First-principles data

We ran r2SCAN+rVV10 on the In(110)/LiZnN(110) interface and found that its shortest interfacial contact distance is 2.32 angstrom and its potential step due to the interface dipole is 1.02 eV. We ran r2SCAN+rVV10 on Pmmn Cu3Al(100) on R-3m B6O(10-11) and found that its shortest interfacial contact distance is 1.83 angstrom and its potential step due to the interface dipole is -0.490 eV. When P42/mnm Ti2N(210) on P63mc AlN(0001)A, fit 2 is calculated with r2SCAN+rVV10, the shortest interfacial contact distance is 1.90 angstrom and the potential step due to the interface dipole is -0.898 eV. When the Ca2Ge(001)/SiO2(001) [P41212] interface is calculated with r2SCAN+rVV10, the shortest interfacial contact distance is 2.20 angstrom. When the Cu(100)/NaI(100) interface is calculated with r2SCAN+rVV10, the shortest interfacial contact distance is 2.84 angstrom and the potential step due to the interface dipole is 1.24 eV. We ran r2SCAN+rVV10 on the RuB2(110)/CdF2(111) interface and found that its shortest interfacial contact distance is 1.44 angstrom and its potential step due to the interface dipole is 0.230 eV. When the Ti5Si3(0001)/t-HfO2(101) interface is calculated with r2SCAN+rVV10, the shortest interfacial contact distance is 2.05 angstrom and the potential step due to the interface dipole is -0.692 eV. We ran r2SCAN+rVV10 on the Ti2Se(100)/BeS(110) interface and found that its shortest interfacial contact distance is 2.19 angstrom and its potential step due to the interface dipole is -0.667 eV. When the Co2Al9(001)/TiO2(110) [P42/mnm] interface is calculated with r2SCAN+rVV10, the shortest interfacial contact distance is 1.90 angstrom and the potential step due to the interface dipole is -0.667 eV. We ran r2SCAN+rVV10 on the Ti2N(110)/MgO(100) interface and found that its shortest interfacial contact distance is 1.98 angstrom and its potential step due to the interface dipole is 2.32 eV. We ran r2SCAN+rVV10 on the PtSe2(0001)/Li2Te(110) interface, fit 2 and found that its shortest interfacial contact distance is 2.75 angstrom and its potential step due to the interface dipole is 0.277 eV. When the hexagonal Co(0001)/MgBr2(0001) interface is calculated with r2SCAN+rVV10, the shortest interfacial contact distance is 2.93 angstrom and the potential step due to the interface dipole is 1.38 eV. We ran r2SCAN+rVV10 on the Sb(0001)/MgI2(0001) interface and found that its shortest interfacial contact distance is 4.17 angstrom and its potential step due to the interface dipole is 0.290 eV. When the TaB2(10-12)/CdF2(111) interface, fit 3 is calculated with r2SCAN+rVV10, the shortest interfacial contact distance is 2.06 angstrom and the potential step due to the interface dipole is -0.203 eV. When the Pt(100)/ZnF2(101) interface, fit 4 is calculated with r2SCAN+rVV10, the shortest interfacial contact distance is 2.20 angstrom and the potential step due to the interface dipole is -0.331 eV. We ran r2SCAN+rVV10 on the Nb2Se(100)/BaS(100) interface and found that its shortest interfacial contact distance is 2.58 angstrom and its potential step due to the interface dipole is 1.86 eV. We ran r2SCAN+rVV10 on Pnnm CrB4(101) on P-3m1 BaMg2As2(0001) and found that its shortest interfacial contact distance is 2.25 angstrom and its potential step due to the interface dipole is 2.25 eV. When the rock-salt NbN(100)/NaI(100) interface is calculated with r2SCAN+rVV10, the shortest interfacial contact distance is 3.30 angstrom and the potential step due to the interface dipole is 0.549 eV. When the PbClF(001)/cubic SrZrO3(100) interface is calculated with r2SCAN+rVV10, the shortest interfacial contact distance is 2.80 angstrom and the potential step due to the interface dipole is 1.84 eV. When the SrZnF4(001)/rhombohedral LaAlO3(01-12) interface is calculated with r2SCAN+rVV10, the shortest interfacial contact distance is 1.82 angstrom. We ran r2SCAN+rVV10 on Immm V3B4(001) on Pm-3m BaSnO3(110), fit 3 and found that its shortest interfacial contact distance is 1.75 angstrom and its potential step due to the interface dipole is -0.209 eV. We ran r2SCAN+rVV10 on the Pt3Ge(101)/Li2O(111) interface and found that its shortest interfacial contact distance is 1.95 angstrom and its potential step due to the interface dipole is 3.38 eV. We ran r2SCAN+rVV10 on the Ti5Se4(100)/AlN(11-20) interface and found that its shortest interfacial contact distance is 2.04 angstrom and its potential step due to the interface dipole is -0.282 eV. When the Fe(100)/hexagonal Si3N4(10-10) interface is calculated with r2SCAN+rVV10, the shortest interfacial contact distance is 1.91 angstrom and the potential step due to the interface dipole is -2.18 eV.